Calculated properties

Formula	Symmetry	Functional	Theoretical band gap Eg [eV]
C₇H₁₂O₄	P-1, No. 2	hybrid DFT (HSE06)	5.6